DFT results

formula; case; theory; remark; ionisation energy (mean of both faces) [eV]; electron affinity (mean of both faces) [eV]; calculated band gap (counting any surface states) [eV]
substrate-free Hf0.5Zr0.5O2 film 6 cation layers thick, cut parallel to the (100) plane of the antipolar Pbca crystal; indexing cell: 10.0 × 5.2 × 5.1 Å, cation order: alternating Hf/Zr planes, HCl coverage: 2 per 27 Å² cell on each face; one-shot HSE06 on r²SCAN+rVV10 orbitals and geometries; "not checked against measurements; sensitive to the arrangement of H; the k-mesh can miss a band edge"; 8.68; 3.81; 4.9